Computed values

Crystal  Theory  Conduction band offset (Cd0.3125Mg0.6875S0.4375Se0.5625 relative to Zn0.375Cd0.625Se) [eV]  Valence band offset (Zn0.375Cd0.625Se relative to Cd0.3125Mg0.6875S0.4375Se0.5625) [eV]  Calculated E_g(Zn0.375Cd0.625Se) [eV]  Calculated E_g(Cd0.3125Mg0.6875S0.4375Se0.5625) [eV]
Zn0.375Cd0.625Se/Cd0.3125Mg0.6875S0.4375Se0.5625 on InP(001)  HSE06 + SOC  0.617  0.723  1.62  2.96